DFT results

The etch step (*Ge)2SiCl2 → the surface without it + SiCl2(g) (SiCl2 leaving; once the site has reacted with 1 HCl) on (100) surface of Si0.5Ge0.5 in the 2×1 reconstruction with one Cl at each end of every dimer (at the Si that starts bonded to Cl at 2.05, Cl at 2.07, Ge at 2.40 and Ge at 2.41 Å, whose 2.41 Å bond breaks, whose 2.40 Å bond breaks, 1.22 nm² cell) was studied in r2SCAN+rVV10 (remark: includes the strain of a crowded layer; one random arrangement of the alloy), where its change in supercell dipole along the outward surface normal, from the pre-reaction surface to the post-reaction surface free of gaseous products equals 0.03 e Å.

Within r2SCAN+rVV10, the etch step SF4(g) → F (on 3 Mo) + SF3 (near the surface, with no covalent bond to it) (SF4 breaking its S-F bond) on single-layer MoS2 with 1 of every 16 top-layer S atoms removed (1.40 nm² supercell) is found to have a Δμz per cell (TS − initial surface, z pointing out of the surface) of 0.39 e Å.

The etch step (*O)3SiF + ClF3(g) → (*O)2SiF2 + *OClF2 (ClF3 breaking the Si-O back bond) on non-crystalline SiO2 bearing 4.1 fluorine atoms per nm² (Si site with initial bond lengths Si-F 1.56 Å and Si-O 1.61, 1.62, 1.64 Å, breaking the 1.64 Å bond, 1.45 nm² cell) was studied in r2SCAN+rVV10 (remark: one patch of a glass that a learned potential made; one site of one small amorphous model; the surface is metastable, as it has a lower form), where its Δμz per cell (TS − initial surface, z pointing out of the surface) equals -0.18 e Å and its Δμz per cell (surface with adsorbed products − initial surface, z pointing out of the surface) equals -0.05 e Å.

The etch step *Ta + *OH + HF(g) → *Ta-F + H2O(g) (HF turning OH into H2O) on amorphous Ta2O5 with a surface OH density of 4.7 nm⁻² (r(Ta–O) 1.90, 1.90, 1.90, 2.04, 2.09 and 2.10 Å in the initial state, 1.27 nm² cell) was studied in r2SCAN+rVV10 (remark: one patch of a glass that a learned potential made; the saddle covers only a later part of the step; the surface is metastable, as it has a lower form), where its Δμz per cell (TS − initial surface, z pointing out of the surface) equals -0.23 e Å.

Within r2SCAN+rVV10, the etch step Cl2(g) → Cl (on 1 As) + Cl (on 1 Ga) (Cl2 breaking its Cl-Cl bond) on In0.5Ga0.5As(110) (clean surface) (1.46 nm² supercell) (remark: the alloy is an ordered stand-in) is found to have a Δμz per cell (TS − initial surface, z pointing out of the surface) of -0.41 e Å and a Δμz per cell (surface with adsorbed products − initial surface, z pointing out of the surface) of -0.37 e Å.

The etch step (*Ge)2(*GeF)GeF + HCl(g) → (*Ge)2GeClF + *GeHF (HCl breaking the Ge-Ge dimer bond) on (2×1) Ge(100) with one fluorine atom chemisorbed on each atom of the surface dimers (1.28 nm² supercell) was studied in r2SCAN+rVV10, where its Δμz per cell (TS − initial surface, z pointing out of the surface) equals 0.49 e Å, its Hirshfeld charge of the reacting Cl in the TS equals 0.13 e, its Hirshfeld charge of the reacting H in the TS equals 0.09 e and its Δμz per cell (surface with adsorbed products − initial surface, z pointing out of the surface) equals 0.30 e Å.

The etch step (*C)3Si(OH) + H2O(g) → (*C)2Si(OH)2 + *CH (H2O breaking the Si-C back bond) on 4H-SiC(0001), with one H on each top Si atom (0.98 nm² cell) was studied in r2SCAN+rVV10 (remark: on the hexagonally stacked one of this polytype's two terraces), where its Δμz per cell (surface with adsorbed products − initial surface, z pointing out of the surface) equals 0.07 e Å.

The etch step SOCl2(g) → Cl (on 2 Zn) + SOCl (on 1 O and 1 Zn), with the surface's Zn-O formed, and Zn-O parted (SOCl2 breaking its S-Cl bond) on bare wurtzite ZnO(10-10) (1.34 nm² cell) was studied in r2SCAN+rVV10 (remark: a lower product lies off this path), where its Δμz per cell (surface with adsorbed products − initial surface, z pointing out of the surface) equals -0.24 e Å.

Within r2SCAN+rVV10, the etch step (*N)2SiF2 + H2O(g) → (*N)SiF2(OH) + *NH (H2O breaking the Si-N back bond; once the site has reacted with 1 HF) on β-Si3N4(10-10) with NH2 and NH coverages of 4.5 and 4.5 nm⁻² (1.32 nm² supercell) is found to have a Δμz per cell (surface with adsorbed products − initial surface, z pointing out of the surface) of -0.01 e Å.

The etch step (*Br)(*O)(*OH)2AlBr2 → the surface without it + AlBr3(g) (AlBr3 leaving; once the site has reacted with 3 HBr) on adsorbate-free amorphous Al2O3 (at the Al that starts bonded to O at 1.86, O at 1.92, O at 1.96, Br at 2.42, Br at 2.60 and Br at 2.65 Å, whose 1.92 Å bond breaks, whose 1.86 Å bond breaks, whose 1.96 Å bond breaks, 1.11 nm² cell) was studied in r2SCAN+rVV10 (remark: one patch of a glass that a learned potential made; the saddle covers only part of the step; the saddle may be that of another motion), where its Δμz per cell (TS − initial surface, z pointing out of the surface) equals 0.37 e Å.

Within r2SCAN+rVV10, the etch step (*Si)2(*SiCl)SiCl + HCl(g) → (*Si)2SiCl2 + *SiHCl (HCl breaking the Si-Si dimer bond; doped with As; As in place of a subsurface Si, two bonds from the site) on (2×1) Si(100) with one chlorine atom chemisorbed on each atom of the surface dimers (1.18 nm² supercell) (remark: a state is metallic, and so sensitive to the k-mesh; for very heavy doping, and the dopant's effect is uncertain by about 0.1 eV) is found to have a Δμz per cell (surface with adsorbed products − initial surface, z pointing out of the surface) of 0.01 e Å.

The reaction Zn(C2H5)2(g) + H* → ZnC2H5* + C2H6(g) (exchange with a surface group; the molecule's C atom bonds to the surface group's H atom, and the rest of the molecule stays on the surface) at a surface P atom on hydrogen-terminated (001) surface of In0.5Ga0.5P with 2×2 periodicity (dimers each with one H adsorbed, cell 1.28 nm²) was studied in r2SCAN+rVV10 (remark: one random arrangement of the alloy), where its change in the supercell dipole moment along the outward surface normal from the pre-reaction surface to the TS equals 0.12 e Å, its Hirshfeld partial charge of the reacting P at the TS equals -0.08 e, its Hirshfeld partial charge of the reacting H at the TS equals 0.00 e, its Hirshfeld partial charge of the reacting Zn at the TS equals 0.36 e, its Hirshfeld partial charge of the reacting C at the TS equals -0.16 e and its Δμ⊥ per cell after the step vs. the surface before it (positive outward, any gas product removed) equals 0.15 e Å.